PBEsol gives the (112̄0) facet of hcp copper (space group P6₃/mmc, no. 194) (3.8 Å thick film) a density of states N(E) averaged over approximately E_F ± 0.2 eV of 0.283 states/eV per atom.